First-principles data

| crystal | system | theory | remark | interatomic potential at 0.05 Å [eV] | interatomic potential at 0.07 Å [eV] | interatomic potential at 0.1 Å [eV] | interatomic potential at 0.125 Å [eV] | interatomic potential at 0.15 Å [eV] | interatomic potential at 0.2 Å [eV] |
|---|---|---|---|---|---|---|---|---|---|
| isolated He⁰–Ca⁰ atom pair | lowest state found, E(AB) − E(A) − E(B) | scalar-relativistic PBE0 | not checked against measurements | 8186.7 | 5228.1 | 3120.2 | 2209.3 | 1648.7 | 1018.6 |